With a mean-field microkinetic model on r²SCAN+rVV10//rev-vdW-DF2 (worse than guessing on published processes), we obtain for two-step (AB) thermal ALD of Mo on single-crystal Mo(110), A = MoI4, B = CH3OH (doses: 10 Pa for 2 s then 100 Pa for 10 s, with 5 s purges) (remark: this model missed its lab check; no growth of Mo; that may be false, as this functional puts deposition too far uphill) a net areal density of Mo atoms added per cycle at 200 °C of 0.00 atoms/nm² and a net areal density of Mo atoms added per cycle at 300 °C of 0.018 atoms/nm².